{"compound": "Ag2CuSn", "space_group": "P21/m", "system": "(010) surface, 9.1 Å film", "method": "r2SCAN", "remark": "doubtful: the k-mesh, or the interpolation on it, may be too coarse", "density of states within about 0.2 eV of the Fermi level [states/eV per atom]": 0.275}
{"compound": "CoNiGeSi", "space_group": "P21, #4", "system": "(001) slab, thickness t = 4.6 Å", "method": "PBE", "density of states within about 0.2 eV of the Fermi level [states/eV per atom]": 0.770}
{"compound": "Hf2ZrSe5Te", "space_group": "Cm, #8", "system": "free-standing 2D crystal, thickness of 2 layers", "method": "LDA", "remark": "doubtful", "density of states within about 0.2 eV of the Fermi level [states/eV per atom]": 0.110}
{"compound": "2H-TaS2", "system": "free-standing 2D crystal, thickness of 3 layers", "method": "PBE+D3(BJ)", "density of states within about 0.2 eV of the Fermi level [states/eV per atom]": 0.746}
{"compound": "HfRh3", "space_group": "Pm-3m", "system": "(111) surface, 4.5 Å film", "method": "AM05", "density of states within about 0.2 eV of the Fermi level [states/eV per atom]": 1.225}
{"compound": "Ca-Li compound CaLi2", "space_group": "I4/mmm, #139", "system": "(100) slab, thickness t = 9.5 Å", "method": "PW91", "density of states within about 0.2 eV of the Fermi level [states/eV per atom]": 0.790}
{"compound": "Co-Cu-Sn compound CoCuSn2", "space_group": "P-3m1, #164", "system": "(10-10) slab, thickness t = 3.4 Å", "method": "r2SCAN", "remark": "doubtful", "density of states within about 0.2 eV of the Fermi level [states/eV per atom]": 0.992}
{"compound": "Ti-Nb-Mo compound TiNbMo2", "space_group": "Imm2, #44", "system": "(010) slab, thickness t = 6.6 Å", "method": "LDA", "density of states within about 0.2 eV of the Fermi level [states/eV per atom]": 1.326}
{"compound": "WTiO4 (tungsten titanium oxide)", "space_group": "I-4m2, #119", "system": "(100) slab, thickness t = 5.9 Å", "method": "PBE", "density of states within about 0.2 eV of the Fermi level [states/eV per atom]": 0.546}
{"compound": "Rh", "system": "(001) slab, thickness t = 9.6 Å", "method": "PW91", "density of states within about 0.2 eV of the Fermi level [states/eV per atom]": 1.615}
{"compound": "TaInPI", "space_group": "P3m1", "system": "sheet, 1 layer", "method": "LDA", "density of states within about 0.2 eV of the Fermi level [states/eV per atom]": 0.599}
{"compound": "Hf4CN", "space_group": "Cmmm", "system": "(010) surface, 7.6 Å film", "method": "LDA", "density of states within about 0.2 eV of the Fermi level [states/eV per atom]": 0.808}
{"compound": "HfPtGe2", "space_group": "Pmn21", "system": "(100) surface, 5.7 Å film", "method": "PBE", "remark": "doubtful", "density of states within about 0.2 eV of the Fermi level [states/eV per atom]": 0.302}
{"compound": "Tl2CO", "space_group": "P3m1, #156", "method": "PBE", "density of states within about 0.2 eV of the Fermi level [states/eV per atom]": 0.230}
{"compound": "Pd2GeSi", "space_group": "Pmc21, #26", "system": "(010) slab, thickness t = 18.8 Å", "method": "r2SCAN", "density of states within about 0.2 eV of the Fermi level [states/eV per atom]": 0.357}
{"compound": "hcp Ag", "space_group": "P63/mmc", "method": "WC", "density of states within about 0.2 eV of the Fermi level [states/eV per atom]": 0.290, "mean Fermi velocity [10⁵ m/s]": 13.27}
{"compound": "KTiSe2", "space_group": "R3m", "system": "(11-20) surface, 7.5 Å film", "method": "PBEsol", "density of states within about 0.2 eV of the Fermi level [states/eV per atom]": 0.341, "spin polarisation near the Fermi level [%]": 30.20, "largest spin moment on one atom [μB]": 0.873}
{"compound": "body-centered tetragonal In", "system": "(001) slab, thickness t = 6.8 Å", "method": "r2SCAN", "remark": "doubtful: the k-mesh, or the interpolation on it, may be too coarse", "density of states within about 0.2 eV of the Fermi level [states/eV per atom]": 0.414}
{"compound": "rock-salt HfC", "space_group": "Fm-3m, #225", "system": "(001) slab, thickness t = 9.3 Å", "method": "PBE", "density of states within about 0.2 eV of the Fermi level [states/eV per atom]": 0.150}
{"compound": "hcp Y", "system": "(11-20) slab, thickness t = 9.0 Å", "method": "PBE", "density of states within about 0.2 eV of the Fermi level [states/eV per atom]": 1.920}
{"compound": "YMnSi (yttrium manganese silicide)", "space_group": "P4/nmm, #129", "system": "(100) slab, thickness t = 5.8 Å", "method": "PBEsol", "density of states within about 0.2 eV of the Fermi level [states/eV per atom]": 0.929, "spin polarisation near the Fermi level [%]": 15.73, "largest spin moment on one atom [μB]": 2.284}
{"compound": "fluorite-type CoSi2", "space_group": "Fm-3m", "system": "(110) surface, 7.5 Å film", "method": "r2SCAN", "density of states within about 0.2 eV of the Fermi level [states/eV per atom]": 0.585}
{"compound": "Ag-In compound AgIn", "space_group": "C2/m, #12", "system": "(100) slab, thickness t = 9.6 Å", "method": "PBEsol", "density of states within about 0.2 eV of the Fermi level [states/eV per atom]": 0.372}
{"compound": "WMo", "space_group": "Cmmm", "system": "(010) surface, 4.4 Å film", "method": "PBEsol", "density of states within about 0.2 eV of the Fermi level [states/eV per atom]": 1.049}
{"compound": "NaYAgIn", "space_group": "P4mm", "system": "(110) surface, 7.7 Å film", "method": "PBE", "density of states within about 0.2 eV of the Fermi level [states/eV per atom]": 0.740}
{"compound": "Ti4CN3", "space_group": "R-3m, #166", "system": "(11-20) slab, thickness t = 4.5 Å", "method": "PBE", "density of states within about 0.2 eV of the Fermi level [states/eV per atom]": 0.437}
{"compound": "Pt2GeSi", "space_group": "Pmc21", "system": "(010) surface, 18.0 Å film", "method": "PBEsol", "density of states within about 0.2 eV of the Fermi level [states/eV per atom]": 0.371}
{"compound": "C40 NbSi2", "space_group": "P6222", "system": "(0001) surface, 6.6 Å film", "method": "PBE", "density of states within about 0.2 eV of the Fermi level [states/eV per atom]": 0.883}
{"compound": "In2Bi", "space_group": "P-6m2", "method": "r2SCAN", "density of states within about 0.2 eV of the Fermi level [states/eV per atom]": 0.433, "mean Fermi velocity [10⁵ m/s]": 10.61}
{"compound": "PbGe5", "space_group": "C2/m", "system": "(110) surface, 8.0 Å film", "method": "r2SCAN+D3(BJ)", "density of states within about 0.2 eV of the Fermi level [states/eV per atom]": 0.268}
{"compound": "Mo-Ag compound Mo3Ag2", "space_group": "C2/m, #12", "system": "(100) slab, thickness t = 13.6 Å", "method": "r2SCAN", "density of states within about 0.2 eV of the Fermi level [states/eV per atom]": 0.645}
{"compound": "W-Mo compound WMo2", "space_group": "P-3m1, #164", "system": "(10-10) slab, thickness t = 7.7 Å", "method": "r2SCAN", "density of states within about 0.2 eV of the Fermi level [states/eV per atom]": 0.779}